Q: What does transition-state theory on RPBE//r2SCAN+rVV10 give for the reaction MoO2Cl* → MoO2* + Cl* (further dissociation; following MoO2Cl2 → MoO2Cl* + Cl*; the grafted Mo is bonded to three Ir of the surface) on bare Ir(111) (1.02 nm² cell) (remark: not checked against measurements)?
A: The log10(k/s⁻¹) at 100 °C is 3.5, the log10(k/s⁻¹) at 200 °C is 5.5, the log10(k/s⁻¹) at 300 °C is 6.7 and the log10(k/s⁻¹) at 400 °C is 7.6.

Q: What does PBEsol give for Cd4Pt2Sr (space group P42/mnm, tetragonal) (r2SCAN-relaxed structure)?
A: The ρ₀λ product along a (constant mean free path approximation) is 17.1 ×10⁻¹⁶ Ω m², the c-axis ρ₀λ figure of merit in the constant-mean-free-path approximation is 11.9 ×10⁻¹⁶ Ω m² and the resistivity-mean free path product ρλ in the constant-λ approximation (from the orientationally averaged conductivity) is 14.9 ×10⁻¹⁶ Ω m².

Task: estimate the HSE06 result for Li in an interstitial position in BN (space group F-43m, cubic) (μi = μi(pure element) for every species) (remark: a lower state may be missing; not checked against measurements).
Answer: defect formation energy with EF halfway between the VBM and CBM 4.53 eV, stable charge state q at midgap EF 1 e and formation energy at the VBM for charge state +1 1.64 eV

Q: What does r2SCAN give for the Σ33 (714)[11-2] symmetric tilt grain boundary in fcc Al (remark: this method missed its lab check)?
A: The grain boundary formation energy is 0.672 J/m^2 and the area-normalized excess volume is 0.42 Å.

Task: estimate the r2SCAN result for InAs:Si (F-43m, N_Si = 6.6×10²⁰ cm⁻³, 3.7% of In sites) (ordered doping with neutral centers, lattice parameters constrained to undoped r2SCAN+rVV10 values, excluding spin-orbit coupling) (remark: not checked against measurements; the band is ill-defined at some k-points; the Fermi level is uncertain; the sampled k-points may miss some valleys).
Answer: EF − EC 1.383 eV

Q: What does r2SCAN+rVV10 give for B incorporated on the Te sublattice in rhombohedral Sb2Te3 (6c site, 3-fold coordinated by antimony, average site–Sb distance 3.00 Å) (remark: this charge state isn't settled)?
A: The Bader charge on B for defect charge state q = +1 is -0.11 e, the Bader charge on B for defect charge state q = -2 is -0.59 e and the Bader charge on B for defect charge state q = -3 is -0.68 e.

Q: What does HSE06-D3(BJ)//r2SCAN+rVV10 give for the reaction N-H* + Hf(NMe2)4 → N-Hf(NMe2)3* + HNMe2 (Hf(NMe2)4 = tetrakis(dimethylamido)hafnium) at a full inhibitor layer of bis(dimethylamino)dimethylsilane (bound by SiMe2(NMe2)2 + H* → SiC4H12N* + C2H7N; 2.0 per nm²), less one molecule per cell, on β-Si3N4(0001) with 6.0 OH and 6.0 NH per nm² (1.50 nm² cell) (remark: not checked against measurements; an unconfirmed saddle; other bonds change too; the slab has a lower form)?
A: The ΔETS (vs. separated reactants) is 0.75 eV, the ΔE‡ (from the adsorbed state) is 1.96 eV and the shift of the transition-state energy by the inhibitor, inhibited less uninhibited surface, each at its best site is 1.08 eV.

Q: What does r2SCAN+rVV10 give for a (111)-oriented SrTiO3/LaAlO3 perovskite superlattice (2 and 2 cation planes in turn, stress-free, space group R3, pseudocubic axes a ≤ b ≤ c) (remark: this method missed its lab check; functionals give different space groups; the cell is polar, so this may be a frozen ferroelectric's response; omits the quantum motion that keeps real SrTiO3 non-polar)?
A: The soft phonon frequency for polarization along a is 44 cm^-1, the frequency of the soft mode polarized along b is 155 cm^-1, the frequency of the soft mode polarized along c is 155 cm^-1, the soft-mode share of the a-axis lattice permittivity is 0.11, the fraction of the b-axis ionic permittivity due to the soft mode is 0.18 and the soft-mode share of the c-axis lattice permittivity is 0.18.

Q: What does PBEsol give for wurtzite-type AlN with magnesium substituted on 16.7% and zirconium on 16.7% of the cation sites ((0001) film, equibiaxial strain 0%, one SQS realization (Al32Mg8Zr8N48), single polarization domain) (remark: not checked against measurements)?
A: The 33 component of the piezoelectric stress tensor e is 2.49 C m⁻², the 31 component of the piezoelectric stress tensor e is -0.72 C m⁻², the 15 component of the piezoelectric stress tensor e is -0.32 C m⁻² and the clamped-film piezoelectric coefficient e31,f is -2.15 C m⁻².

Task: estimate the r2SCAN result for InP:Si (F-43m, N_Si = 6.1×10²⁰ cm⁻³, 3.12% of P sites) (ordered doping with neutral centers, lattice parameters constrained to undoped r2SCAN+rVV10 values, excluding spin-orbit coupling) (remark: the same calculation in HSE06 missed its lab check).
Answer: rigid-band blue shift of the absorption edge of the undoped host at the same hole density 0.324 eV, Drude effective mass for an equal density of holes in the rigid bands of the undoped host 0.512 m_0 and unscreened ħω_p (undoped host, rigid bands, same hole concentration) 1.28 eV

Q: What does r2SCAN give for Mo on Hf's site in monoclinic HfO2 (space group P21/c)?
A: The Bader charge on Mo for defect charge state q = +2 is 2.86 e, the Bader charge on Mo for defect charge state q = +1 is 2.60 e, the Bader charge on Mo for defect charge state q = 0 is 2.32 e, the Bader charge on Mo for defect charge state q = -1 is 1.94 e and the Bader charge on Mo for defect charge state q = -4 is 0.89 e.

Task: estimate the one-shot HSE06 on r2SCAN+rVV10 orbitals and geometries result for a substrate-free film of 3 cation layers cut parallel to (11-20) from a wurtzite-type ZnO crystal (P63mc) (pristine surface) (remark: not checked against measurements; the k-mesh can miss a band edge).
Answer: two-surface average ionization energy (IE) 7.18 eV, electron affinity χ (two-surface average) 3.91 eV and theoretical band gap Eg (counting any surface states) 3.28 eV